Computed values

[r2SCAN meta-GGA] A15 Nb3Ir: ε1 at 633 nm = -5.1, imaginary part of the dielectric constant at a wavelength of 633 nm = 37
[r²SCAN+rVV10] FrAmTe2 (R-3m): calculated energy gap including spin-orbit interaction = 0.00 eV
[r2SCAN meta-GGA] YScCuGa (F-43m, #216): formation energy = -0.46 eV/atom
[r2SCAN meta-GGA] Cs2GeW3O12 (C2, #5): unsigned quadrupole coupling constant (QCC) of Ge = 6.67 MHz, Ge NQR frequency ν_NQR (highest line) = 1.11 MHz
[r2SCAN meta-GGA] Ni3Zn (I4/mmm, #139): Ni 3d electron count per atom (filled states) = 8.9, EF-referenced center of mass of the occupied Ni 3d partial DOS = -2.08 eV, Zn 3d electron count per atom (filled states) = 10, EF-referenced center of mass of the occupied Zn 3d partial DOS = -7.41 eV
[r2SCAN meta-GGA] SrAuAl2 (Cmcm): C11 = 142 GPa, C12 = 29.9 GPa, C13 = 55.4 GPa, C22 = 82.9 GPa, C23 = 16.1 GPa, C33 = 109 GPa
[r2SCAN meta-GGA] Sc4Co3Pt (Pmmm): bulk modulus K = 113 GPa
[r2SCAN meta-GGA] YSc2 (C2/m): mean combined spin moment of each Y atom and the polarization it induces = 0.78 μ_B
[r2SCAN meta-GGA] Zr5Ru4Cu (P4/mmm, #123): ⟨V_Bader⟩(Zr) = 13.5 Å^3, ⟨V_Bader⟩(Ru) = 21.8 Å^3, ⟨V_Bader⟩(Cu) = 18.6 Å^3
[r2SCAN meta-GGA] Ba5Ge2Si (I4/mcm, #140): volume = 38.0 Å^3/atom
[r2SCAN meta-GGA] Nb4Co5Bi5 (I-4, #82): energy above the ground-state hull = 67 meV/atom, E_coh = 4.35 eV/atom, density = 10.49 g cm⁻³, E_form (SOC) = 0.044 eV/atom
[r2SCAN meta-GGA] Sc2HfIr5B2 (P4/mbm, #127): Ir–B nearest-neighbor distance = 2.22 Å, Hf–Ir nearest-neighbor distance = 2.72 Å, Sc–B nearest-neighbor distance = 2.74 Å